Calculated properties

Ag₂CeN₂ (space group P3̄m1, #164) (biaxial ε_∥ = -1.2%, (0001) plane) was studied in r2SCAN meta-GGA, where its strain perpendicular to the (0001) plane equals 1.830 %. Co$_{5}$Ir$_{2}$Pt$_{3}$ (space group P3m1) (biaxial ε$_{∥}$ = +2.25%, (0001) plane) was studied in r2SCAN meta-GGA, where its strain perpendicular to the (0001) plane equals -1.978 %. Within HSE06 hybrid DFT, ZnCd$_{5}$SSe$_{5}$ (space group P3m1) (biaxial ε$_{∥}$ = -1%, (0001) plane) is found to have a strain perpendicular to the (0001) plane of 0.815 %. Within GGA-PBEsol, CuCrO$_{2}$ (copper(I) chromite) (space group P6$_{3}$/mmc) (biaxial ε$_{∥}$ = +0.75%, (0001) plane) is found to have a strain perpendicular to the (0001) plane of -0.446 %. Within HSE06 hybrid DFT, Ag$_{2}$KPCl$_{6}$ (space group R3) (biaxial ε$_{∥}$ = +2%, (0001) plane) is found to have a strain perpendicular to the (0001) plane of -2.565 %. ordered Zr$_{0.5}$Ti$_{0.5}$SeHBr (space group R3m) (biaxial ε$_{∥}$ = -1.5%, (0001) plane) was studied in HSE06+D3, where its strain perpendicular to the (0001) plane equals 0.494 %. Within r2SCAN meta-GGA, ZnCd$_{6}$S$_{2}$Se$_{5}$ (space group R3m) (biaxial ε$_{∥}$ = -3.6%, (0001) plane) is found to have a strain perpendicular to the (0001) plane of 3.104 %. PtSnTi$_{2}$S$_{8}$ (space group P3m1) (biaxial ε$_{∥}$ = -0.8%, (0001) plane) was studied in r2SCAN+rVV10, where its strain perpendicular to the (0001) plane equals 0.662 %. Within r2SCAN meta-GGA, YGeTaO6 (space group P312) (-2% biaxial strain in the (0001) plane) is found to have a strain perpendicular to the (0001) plane of 2.229 %. GeSiC (space group P$\bar{3}$m1) (biaxial ε$_{∥}$ = -3.6%, (0001) plane) was studied in r2SCAN+rVV10, where its strain perpendicular to the (0001) plane equals 0.568 %. Within r2SCAN meta-GGA, Sr$_{3}$Sb$_{2}$O$_{8}$ (space group R$\bar{3}$m) (biaxial ε$_{∥}$ = -2%, (0001) plane) is found to have a strain perpendicular to the (0001) plane of 1.242 %. WMoO6 (space group R3m) (-1% biaxial strain in the (0001) plane) was studied in HSE06 hybrid DFT, where its strain perpendicular to the (0001) plane equals 0.919 %. Within HSE06 hybrid DFT, Al$_{4}$In$_{2}$As$_{3}$P$_{3}$ (space group P3m1) (biaxial ε$_{∥}$ = +0.75%, (0001) plane) is found to have a strain perpendicular to the (0001) plane of -0.322 %. Within HSE06 hybrid DFT, Na$_{2}$IrF$_{6}$ (disodium hexafluoroiridate) (space group P$\bar{3}$1m) (biaxial ε$_{∥}$ = +1%, (0001) plane) is found to have a strain perpendicular to the (0001) plane of -0.990 %. Within GGA-PBEsol, Co2NiAg3 (space group P3m1) (-1% biaxial strain in the (0001) plane) is found to have a strain perpendicular to the (0001) plane of 0.736 %. Within HSE06+D3, Sn$_{3}$TiSSe$_{7}$ (space group P3m1) (biaxial ε$_{∥}$ = -1.5%, (0001) plane) is found to have a strain perpendicular to the (0001) plane of 1.007 %. Zn$_{5}$Be$_{2}$S$_{7}$ (space group R3m) (biaxial ε$_{∥}$ = +1%, (0001) plane) was studied in HSE06 hybrid DFT, where its strain perpendicular to the (0001) plane equals -0.531 %. Zn$_{2}$Ni$_{2}$NbTi (space group P$\bar{3}$m1) (biaxial ε$_{∥}$ = -0.75%, (0001) plane) was studied in r2SCAN meta-GGA, where its strain perpendicular to the (0001) plane equals 0.479 %. ZnAl4As4S (space group R3m) (-1.2% biaxial strain in the (0001) plane) was studied in HSE06 hybrid DFT, where its strain perpendicular to the (0001) plane equals 0.626 %. Within r2SCAN meta-GGA, γ-MoC (space group P-6m2) (+1.5% biaxial strain in the (0001) plane) is found to have a strain perpendicular to the (0001) plane of -0.567 %. AsP$_{3}$ (space group R3m) (biaxial ε$_{∥}$ = -1.5%, (0001) plane) was studied in r2SCAN+D3(BJ), where its strain perpendicular to the (0001) plane equals 14.48 %. Within r2SCAN meta-GGA, SnNi$_{6}$Ca$_{2}$C (space group R$\bar{3}$m) (biaxial ε$_{∥}$ = -1.2%, (0001) plane) is found to have a strain perpendicular to the (0001) plane of 1.173 %. Within r2SCAN meta-GGA, ordered In$_{2.5}$Al$_{0.5}$As$_{0.5}$P$_{3.5}$ (space group R3m) (biaxial ε$_{∥}$ = -3%, (0001) plane) is found to have a strain perpendicular to the (0001) plane of 1.776 %. PtSn$_{2}$S$_{3}$Se$_{3}$ (space group P3m1) (biaxial ε$_{∥}$ = +0.8%, (0001) plane) was studied in HSE06+D3, where its strain perpendicular to the (0001) plane equals -0.923 %. Within HSE06 hybrid DFT, RbBrCl$_{2}$ (space group R$\bar{3}$m) (biaxial ε$_{∥}$ = +1%, (0001) plane) is found to have a strain perpendicular to the (0001) plane of -0.307 %. Within GGA-PBEsol, Co6PtGe4 (space group P3m1) (-1.5% biaxial strain in the (0001) plane) is found to have a strain perpendicular to the (0001) plane of 1.903 %. MgCaPH (space group R$\bar{3}$m) (biaxial ε$_{∥}$ = +1%, (0001) plane) was studied in HSE06 hybrid DFT, where its strain perpendicular to the (0001) plane equals -0.639 %. NaFeAlH6 (space group P312) (+0.75% biaxial strain in the (0001) plane) was studied in HSE06 hybrid DFT, where its strain perpendicular to the (0001) plane equals -0.456 %. Within HSE06 hybrid DFT, ordered SrSi$_{0.5}$Ge$_{0.5}$H$_{6}$ (space group R$\bar{3}$m) (biaxial ε$_{∥}$ = +2.4%, (0001) plane) is found to have a strain perpendicular to the (0001) plane of -0.445 %. Within r2SCAN meta-GGA, Sc$_{6}$O (space group P$\bar{3}$1m) (biaxial ε$_{∥}$ = -1.2%, (0001) plane) is found to have a strain perpendicular to the (0001) plane of 0.652 %. Within r2SCAN meta-GGA, ordered Sn$_{0.5}$Si$_{3.5}$Ge$_{3}$C (space group R3m) (biaxial ε$_{∥}$ = -1.6%, (0001) plane) is found to have a strain perpendicular to the (0001) plane of 0.573 %. Within GGA-PBEsol, CrS (chromous sulfide) (space group P6$_{3}$/mmc) (biaxial ε$_{∥}$ = -1.2%, (0001) plane) is found to have a strain perpendicular to the (0001) plane of 0.903 %.